Crystal & Space group & Theory & Density [g/cm³] & Mean distance to the nearest neighbour [Å] & Lattice constant a [Å] & Lattice constant c [Å] \\
\hline
In3AlGa2P3Sb3 & P31c & HSE06 & 4.928 & 2.494 & 7.352 & 13.95 \\